{"compound": "TcSrBaO4", "space_group": "I4mm, #107", "method": "r2SCAN", "hull distance [meV/atom]": 13, "E_coh [eV atom⁻¹]": 5.65, "density ρ [g cm⁻³]": 6.22}